{"formula": "Ca2GaZn2", "sg": "C2/c", "xc": "r2SCAN", "closest Zn–Zn contact distance [Å]": 2.57, "shortest Zn–Ga distance [Å]": 2.62, "shortest Ca–Zn distance [Å]": 3.06}
{"formula": "Co2WAl", "sg": "P4/mmm", "xc": "r2SCAN", "occupation n_3d per Co atom": 7.9, "centroid of the occupied Co 3d PDOS (E_F = 0) [eV]": -2.62, "occupation n_5d per W atom": 5.0, "centroid of the occupied W 5d PDOS (E_F = 0) [eV]": -3.22, "occupation n_3p per Al atom": 2.5, "centroid of the occupied Al 3p PDOS (E_F = 0) [eV]": -4.49}
{"formula": "Co2FeMn", "sg": "P4/mmm", "xc": "r2SCAN", "g(E_F) [per eV per atom]": 0.47}
{"formula": "AlMoPt6", "sg": "P4/mmm", "xc": "r2SCAN", "cell volume per atom [Å³/atom]": 15}
{"formula": "Ag2F5", "sg": "P-1", "xc": "r2SCAN", "single-crystal elastic constant C24 [GPa]": -3.1, "single-crystal elastic constant C25 [GPa]": -0.6, "single-crystal elastic constant C26 [GPa]": 0.6, "single-crystal elastic constant C34 [GPa]": -1.2, "single-crystal elastic constant C35 [GPa]": 4.0, "single-crystal elastic constant C36 [GPa]": 9.3}
{"formula": "BaNa4O3", "sg": "Cc", "xc": "r2SCAN", "electron mass 2° off the c-axis [m_e]": 0.38, "electron effective mass along the b axis [m_e]": 0.42, "electron effective mass m* along a direction tilted 2° from the reciprocal axis a* [m_e]": 0.45}
{"formula": "BiCGaSc4", "sg": "Cmcm", "xc": "r2SCAN", "volume-normalized absorption cross section of a small nanosphere in water (400–700 nm) [μm²/μm³]": 14, "volume-normalized absorption cross section of a small nanosphere in water (700–1350 nm) [μm²/μm³]": 4.6}
{"formula": "Pt3Ag", "sg": "R-3m", "xc": "r2SCAN", "Im ε_inter at ħω = 0.5 eV": 127, "Im ε_inter at ħω = 0.75 eV": 70, "Im ε_inter at ħω = 1 eV": 41, "Im ε_inter at ħω = 1.25 eV": 29, "Im ε_inter at ħω = 1.5 eV": 24, "Im ε_inter at ħω = 2 eV": 18}
{"formula": "Ag5Sr6Zn", "sg": "Cmmm", "xc": "r2SCAN", "single-crystal elastic constant C44 [GPa]": 15.5, "single-crystal elastic constant C55 [GPa]": 15.7, "single-crystal elastic constant C66 [GPa]": 13.4}
{"formula": "As2IrSr", "sg": "R-3m", "xc": "r2SCAN", "ΔE_f [eV atom⁻¹]": -0.8}
{"formula": "ordered BaSe0.8S0.2", "sg": "Immm", "xc": "r2SCAN+rVV10", "electron density-of-states effective mass [m_e]": 1.0, "CB effective density of states at 300 K [cm⁻³]": 2.6e+19, "energy distance from the lowest conduction band to the next [eV]": 0.04, "m_h* [m_e]": 0.86, "hole DOS effective mass [m_e]": 2.2, "valence-band effective DOS at 300 K [cm⁻³]": 8e+19}
{"formula": "KGaGeS4", "sg": "P21", "xc": "r2SCAN+rVV10", "theoretical direct band gap [eV]": 2.92}
{"formula": "Rb2InCrI6", "sg": "I4/m", "xc": "r2SCAN+U+rVV10", "net spin moment [μ_B/atom]": 0.0}
{"formula": "Al2Ba3In4", "sg": "C2/m", "xc": "r2SCAN", "single-crystal elastic constant C44 [GPa]": 24.5, "single-crystal elastic constant C55 [GPa]": 25.6, "single-crystal elastic constant C66 [GPa]": 23.0, "single-crystal elastic constant C15 [GPa]": -5.2, "single-crystal elastic constant C25 [GPa]": -5.6, "single-crystal elastic constant C35 [GPa]": -7.5}
{"formula": "Sc3Se4", "sg": "R-3m", "xc": "r2SCAN+rVV10", "450 nm reflectance [%]": 32, "550 nm reflectance [%]": 27, "633 nm reflectance [%]": 25, "650 nm reflectance [%]": 24}
{"formula": "Cl8Fe2NiTl", "sg": "Cm", "xc": "r2SCAN+U+rVV10 shifted to the HSE06 gap", "index of refraction along b at a wavelength of 589 nm": 1.99, "real part of the refractive index at 589 nm with the electric field 37° off the a axis": 2.01, "n (λ = 589 nm, E at 28° to c)": 2.04}